First-principles data

crystal & case & method & remark & formation energy from bulk rutile (P42/mnm) and free HF molecules at 0 K [meV per cation] \\
\hline
6-cation-layer rutile (P42/mnm) TiO$_{2}$(101) slab in vacuum & 2×1 supercell, 5 HF adsorbed on each surface per 50 Å² cell & LDA on r2SCAN+rVV10 geometries & not checked against measurements; these methods wrongly put other TiO2 phases below rutile & -360.2 \\